First-principles data

When LiPd$_{3}$ (Pm$\bar{3}$m, #221) is calculated with PBEsol, the volume per atom is 13.9 Å³ per atom.

We ran MACE-MPA-0+D3(BJ) (machine-learned potential) on Al2NP (P-6m2) and found that its volume per atom is 15.7 Å³ per atom.